Computed values

DFT (LDA) run on NiPd3 [Cmmm], on the lattice of PtPd3 finished: N(E) within ~0.2 eV of E_F = 1.876 states/eV per atom, mean carrier speed at the Fermi energy = 2.366 10⁵ m/s, degree of spin polarisation around E_F = -57.51 %, maximum site-projected spin moment = 0.942 Bohr magnetons
DFT-r2SCAN run on N6Sc8Zr [R-3], external pressure of 4.5 GPa finished: a-axis lattice constant = 5.524 Å, c-axis length = 23.46 Å, density ρ = 4.298 g/cm³, ⟨d_NN⟩ = 2.179 Å, minimum distance from Zr to its nearest neighbors = 2.278 Å, longest Zr bond length in the first coordination shell = 2.278 Å
DFT-HSE06 run on Ba4Br4Si [C2/m] finished: calculated direct gap E_g,dir = 0.846 eV
PET-OMat-S (machine-learned potential) run on NiS2Ti6 [P-62m] finished: bulk modulus = 143 GPa